Calculated properties

* β-Si3N4(0001) with 6.0 surface NH2 and 6.0 surface NH species per square nanometre, reaction N-H* + Si(nPr)(OMe)3 → N-Si(nPr)(OMe)2* + MeOH (first ligand exchange), 1.50 nm² cell: ωB97M-V//r2SCAN+rVV10 (remark: r2SCAN+rVV10 missed its lab check on barriers; a higher saddle may lie on the way) activation barrier (from the adsorbed state) 1.21 eV, transition-state energy (relative to the separated reactants) 0.40 eV, reverse barrier (from the adsorbed products) 0.97 eV, overall barrier (largest rise from any state to a later one, desorption included) 1.21 eV
* vapor-phase Si(OH)3 splitting into neutral Si(OH)2 and OH fragments: r2SCAN-D4//ωB97X-D3(BJ) (remark: not checked against measurements) bond dissociation energy at 0 K 3.60 eV
* gas-phase dissociative ionization e⁻ + AlH(nPr) → Al(nPr) + H⁺ + 2 e⁻: PBE0-D3(BJ)//ωB97X-D3(BJ) (remark: not checked against measurements) thermochemical threshold energy at 0 K 15.70 eV
* gas-phase dissociative electron attachment e⁻ + W(NtBu)(NMe2) → W(NtBu) + NMe2⁻: PBE0-D3(BJ)//ωB97X-D3(BJ) (remark: not checked against measurements; a ground state's spin is unsure) thermochemical threshold energy at 0 K 3.16 eV
* Fe5 cluster on Ru(0001), lowest form found, unreacted with the surface: r2SCAN+rVV10 (remark: this method missed its lab check; its magnetic state differs between methods) binding energy per atom against isolated adatoms (positive if bound) 0.17 eV, energy per atom relative to the bulk metal 0.35 eV, binding energy per atom against free atoms (positive if bound) 4.53 eV, energy to split into adsorbed clusters of 3 and 2 atoms 0.45 eV
* 4H-SiC (space group P63mc), interstitial H next to interstitial H, in its lowest form at each charge: HSE06 hybrid DFT (remark: the pair may not be bound; not checked against measurements) change in formation energy at a hydrostatic volume change of -1.5% (charge -2, Fermi level at the valence band top) 122 meV, change in formation energy at a hydrostatic volume change of +1.5% (charge -2, Fermi level at the valence band top) -121 meV, change in formation energy at -2% biaxial strain in the (001) plane (charge -2, Fermi level at the valence band top) 51 meV, change in formation energy at +2% biaxial strain in the (001) plane (charge -2, Fermi level at the valence band top) -450 meV, change in formation energy at -1% strain under uniaxial stress along [100] in the most favourable orientation (charge -2, Fermi level at the valence band top) -97 meV, change in formation energy at +1% strain under uniaxial stress along [100] in the most favourable orientation (charge -2, Fermi level at the valence band top) -128 meV
* t-ZrO2, cerium incorporated on the zirconium sublattice (Ce_Zr): HSE06 hybrid DFT (remark: less sure for a partly filled d or f shell; the carriers may be the host's own; a charge may not be stable; the host's gap may be too narrow; not checked against measurements) transition level above valence band (+2/0) 1.30 eV, transition level below conduction band (+2/0) 4.44 eV
* tetragonal HfO2 (P42/nmc) with Ce on 6.25% of cation sites in a layer-by-layer filling of adjacent cation planes normal to the polar phase's b axis, stress-free, Hf30Ce2O64 cell: HSE06 hybrid DFT (remark: not checked against measurements) shortest edge of the pseudocubic cell 5.080 Å, middle edge of the pseudocubic cell 5.081 Å, longest edge of the pseudocubic cell 5.205 Å
* amorphous ternary oxide containing indium and zinc in a mole ratio of 1 to 3, In atom (bonded to 6 O; 3.95 Å from the defect) at an O vacancy (charge 0; the missing O was bonded to 2 In and 2 Zn; nearest metals Zn at 1.6 Å, Zn at 1.8 Å, In at 1.9 Å, In at 2.8 Å and Zn at 2.9 Å): HSE06 on r2SCAN geometries (remark: such values missed their lab check, which had only other elements; a learned potential made the glass; the sign means little, as η is near 1) quadrupole coupling C_Q of ¹¹⁵In 171 MHz
* the reaction SiHCH2CHCH2* → SiCH2CHCH2* + H* on Ni-terminated δ-Ni2Si(100) (axes b < a < c): optB88-vdW//rev-vdW-DF2 (remark: not checked against measurements) reaction energy (each species adsorbed separately) -0.02 eV
* surface reaction AlCl* + H* = Al* + HCl* on the Al/Ir-terminated (110) facet of IrAl: optB88-vdW//rev-vdW-DF2 (remark: the same calculation in rev-vdW-DF2 missed its lab check; the top lies below the separated reactants or products) activation barrier from the separately adsorbed reactants 2.39 eV
* monoclinic HfO2 (space group P2_1/c), nickel interstitial (Ni_i), charge -1, spin 1/2, about C1 symmetry, nucleus: Hf with 7 O at 2.06 to 2.32 Å and 1 Ni at 2.56 Å, 2.56 Å from the atom with the most spin: PBEsol on HSE06 geometries (remark: hardly checked against measurements for such a metal; this charge is never the stable one; the orbital term is left out, and may be large; the isotropic part lacks core polarization) isotropic ¹⁷⁷Hf hyperfine coupling a 25.4 MHz, axial ¹⁷⁷Hf hyperfine coupling b (A∥ = a + 2b) 5.16 MHz
* Hf(NEtMe)4 adsorbed on α-cristobalite SiO2(101) with 4.9 Si-CH3 per nm², coverage 0.61 per nm², intact: r2SCAN+rVV10 deformation energy of the surface 0.03 eV, deformation energy of the adsorbate 0.05 eV, interaction energy of the deformed adsorbate and surface -0.72 eV, nonlocal dispersion term of the adsorption energy -0.58 eV
* gaseous Se(NH2)(NEtMe), name: amido(ethylmethylamido)selenium: ωB97M-V//ωB97X-D3(BJ) (remark: the ion is at best metastable) Se 4p share of the extra electron's orbital in the fragmented anion 84 %, N 2p share of the extra electron's orbital in the fragmented anion 12 %, root-mean-square radius of the extra electron's orbital in the fragmented anion 1.8 Å
* interstitial carbon close to the interface of SiO2 with the (1-100) face of 4H-SiC, 5.7 Å into the amorphous SiO2 from interface 1, bonded to 1 O + 1 Si at charge +2, bonded to 1 O + 2 Si at charge -2, Fermi level at the VBM of 4H-SiC, against graphite: HISS (remark: one site in one model; includes a wider rearrangement of the stack; not checked against measurements) formation energy (charge +2) 2.91 eV, formation energy (charge 0) 4.24 eV, formation energy (charge -1) 8.20 eV
* a-InGaZnO4, H atom (neighbours Ga at 1.62 Å (which has 2 O), Zn at 1.75 Å (4 O); nearest O at 2.21 and 2.47 Å) at an O vacancy holding one H (charge -1; as H on metal; the missing O was bonded to 1 In, 1 Ga and 1 Zn; nearest metals In at 1.5 Å, Ga at 1.6 Å, Ga at 2.6 Å, Ga at 3.5 Å and Ga at 3.6 Å): LAK on r2SCAN geometries (remark: such values missed their lab check, which had only other elements; a learned potential made the glass; the structure isn't a minimum in HSE06; metals trap two of the electrons, and in HSE06 such forms are almost never as stable as charge +1) quadrupole coupling C_Q of ²H 0.079 MHz, field-gradient asymmetry η 0.33
* amorphous Al2O3 with 7.2 OH per nm², reaction O-H* + MoO2Cl2 → O-MoO2Cl* + HCl at a full inhibitor layer of (dimethylamino)trimethylsilane (bound by SiMe3(NMe2) + H* → SiC3H9* + C2H7N; 2.7 per nm²), less one molecule per cell,, 1.11 nm² cell, gas at 10 Pa: transition-state theory on ωB97M-V//r2SCAN+rVV10 (remark: not checked against measurements; one patch of a glass that a learned potential made; the slab has a lower form; with estimated vibrations) log10 of the net rate per site in s⁻¹, ignoring competing reactions (250 °C) 4.2, log10 of the net rate per site in s⁻¹, ignoring competing reactions (400 °C) 4.0, log10 of the net rate per site in s⁻¹, ignoring competing reactions (550 °C) 3.6
* H-covered Si(100)-p(2×1) with all dimers doubly occupied (one H per dimer Si), surface Si atom (bonded to 3 Si, and to Sn of the adsorbate; level with the adsorbate-free surface's top heavy atom) beside the adsorbed product of the step Si-H* + Sn(NMe2)4 → Si-Sn(NMe2)3* + HNMe2, coverage 0.85 per nm²: r2SCAN on r2SCAN+rVV10 geometries (remark: the product may have lower forms) Bader charge of Si (ground state) -0.12 e, Bader charge of Si (with the core hole, counting its charge) -1.27 e
* the reaction RhO(chd)* → Rh(chd)* + O* on Rh(211), chd: 1,3-cyclohexadiene: optB88-vdW//rev-vdW-DF2 (remark: the same calculation in rev-vdW-DF2 missed its lab check) activation barrier from the adsorbed reactant 0.13 eV
* polar orthorhombic (Pca21) Hf0.5Zr0.5O2 with Mg on 3.12% of the cation sites and compensating vacancies on 1.56% of the O sites, (001) film at 0% biaxial strain, one quasi-random Zr16Hf15MgO63 cell, lowest unconstrained path found for polarization reversal in 32 formula units: r2SCAN+rVV10 (remark: not checked against measurements; the path passes a structure below both polar states) switching barrier 32.4 meV per formula unit
* cassiterite (SnO2), tin-site vacancy (V_Sn), charge -2, spin 1, about Ci symmetry, nucleus: Sn with 6 O at 2.04 to 2.07 Å, 3.96 Å from the atom with the most spin, mean of 2 alike: PBEsol on HSE06 geometries (remark: this charge is never the stable one; the isotropic part lacks core polarization) isotropic ¹¹⁹Sn hyperfine coupling a 15.5 MHz, axial ¹¹⁹Sn hyperfine coupling b (A∥ = a + 2b) -0.23 MHz
* amorphous ternary oxide containing indium and gallium in a mole ratio of 1 to 1, O atom (neighbours Ga at 1.86 Å (which has 5 O), In at 2.08 Å (5 O), In at 2.13 Å (6 O), In at 2.48 Å (6 O); 2.78 Å from the defect) at an O vacancy holding two H (charge 0; as two H on metals; the missing O was bonded to 1 In and 2 Ga; nearest metals Ga at 1.8 Å, In at 2.1 Å, Ga at 2.9 Å, Ga at 3.0 Å and Ga at 3.3 Å): r2SCAN meta-GGA (remark: such values missed their lab check; a learned potential made the glass; includes a lasting rearrangement of the glass) quadrupole coupling C_Q of ¹⁷O 2.98 MHz, field-gradient asymmetry η 0.45
* amorphous In-Ga-Zn oxide (In:Ga:Zn = 2:1:2), Zn atom (neighbours O at 1.93, 1.95 and 1.97 Å; H at 1.71 Å; nearest metal Zn at 2.77 Å; 1.71 Å from the defect) at interstitial H (charge -1; as H on metal; nearest metals Zn at 1.7 Å, Zn at 1.7 Å, In at 2.7 Å, In at 3.2 Å and Zn at 3.4 Å): r2SCAN meta-GGA (remark: not checked against measurements; a learned potential made the glass; usually not the lowest form at this charge; without the cell's charged background, about 0.2 eV higher per unit of positive charge; with the core hole its sign may differ) initial-state Zn 1s binding-energy shift (relative to its element's mean in the defect-free film) -0.21 eV, initial-state Zn 1s binding-energy shift (relative to the same atom without the defect) -0.46 eV
* Si(OEt)4 adsorbed on Mo(110), with half a layer of O in threefold hollows (2×1), coverage 0.89 per nm², intact: rev-vdW-DF2 (remark: at best metastable, as a reacted form is lower in r2SCAN+rVV10) shortest bond from adsorbate O to surface Mo 2.56 Å
* cation-codoped polar orthorhombic HfO2 containing Y (6.25% of cation sites) and Nb (6.25% of cation sites), stress-free, one quasi-random Hf28Y2Nb2O64 cell, uniform polarization reversal through the tetragonal structure: r2SCAN meta-GGA (remark: the same calculation in r2SCAN+rVV10 missed its lab check; real films switch at far lower fields) intrinsic coercive field from the path's steepest slope (forward) 17.1 MV/cm, intrinsic coercive field from the path's steepest slope (backward) 15.9 MV/cm
* amorphous TiO2 with 4.1 OH per 100 Å² of surface, tetrakis(dimethylamido)titanium adsorbed on a full inhibitor layer of butanethiol (bound by BuSH + OH* → C4H9S* + H2O; 2.7 per nm²), 1.46 nm² cell: HSE06-D3(BJ)//r2SCAN+rVV10 (remark: not checked against measurements; one patch of a glass that a learned potential made) molecular adsorption energy (negative if bound) -1.61 eV
* orthorhombic palladium boride (Pd3B) (space group Pnma), r2SCAN structure, axes c < a < b: r2SCAN + spin-orbit coupling mean Fermi velocity 5.32 ×10⁵ m/s
* a-In–Ga–Zn–O with cation ratio In:Ga:Zn = 1:3:2, In atom (bonded to 5 O; to 4 O without the defect; 2.66 Å from the defect) at interstitial H (charge -1; as a hydroxyl; nearest metals Zn at 2.6 Å, In at 2.6 Å, In at 2.7 Å, Ga at 3.0 Å and Ga at 3.1 Å): r2SCAN meta-GGA (remark: not checked against measurements; a learned potential made the glass; metals trap two of the electrons, and in HSE06 such forms are almost never as stable as charge +1; without the cell's charged background, about 0.2 eV higher per unit of positive charge; with the core hole its sign may differ) initial-state In 1s binding-energy shift (relative to its element's mean in the defect-free film) -0.52 eV, initial-state In 1s binding-energy shift (relative to the same atom without the defect) -0.43 eV
* wurtzite AlN co-doped with Sr (8.33% of cation sites) and Zr (8.33% of cation sites), stress-free, one quasi-random Al40Sr4Zr4N48 cell, single domain: r2SCAN meta-GGA (remark: the same calculation in r2SCAN+rVV10 missed its lab check) piezoelectric constant d33 7.1 pm/V, piezoelectric constant d31 -3.0 pm/V, piezoelectric constant d15 -4.0 pm/V, piezoelectric constant d33,f of a clamped film (along c) 4.83 pm/V
* gas-phase reaction Te(iPr)2 + NH3 → Te(iPr)(NH2) + C3H8: ωB97M-V//PBE0-D3(BJ) (remark: not checked against measurements; the barrier from the reactants' complex may be much higher) activation enthalpy at 298 K (one step, from separated reactants) 248.9 kJ/mol, Gibbs energy of activation at 298 K and 1 bar (one step, from separated reactants) 291 kJ/mol, Gibbs energy of activation at 500 K and 1 bar (one step, from separated reactants) 321 kJ/mol, Gibbs energy of activation at 700 K and 1 bar (one step, from separated reactants) 351 kJ/mol
* cubic Al (space group Fm-3m), Ir_Al at the (111) intrinsic stacking fault: RPBE on rescaled r2SCAN geometries (VASP) (remark: not checked against measurements; a relaxation didn't converge; the reference site may not be converged) segregation energy (on the site nearest the fault plane, negative if bound) 0.095 eV, segregation energy (on the lowest site near the fault, negative if bound) -0.085 eV
* clean W(110), reaction MoCp2H2 → MoH(C5H5)2* + H* (MoCp2H2 = bis(cyclopentadienyl)dihydridomolybdenum) at a full inhibitor layer of (dimethylamino)trimethylsilane (bound by SiMe3(NMe2) → SiC5H14N* + ½ H2; 2.0 per nm²), less one molecule per cell,, 1.48 nm² cell: optB88-vdW//r2SCAN+rVV10 (remark: not checked against measurements; from a constrained structure, not a true saddle) transition-state energy (relative to the separated reactants) -3.50 eV, activation barrier (from the adsorbed state) 0.25 eV, shift of the transition-state energy by the inhibitor (inhibited less uninhibited surface, each at its best site) 0.77 eV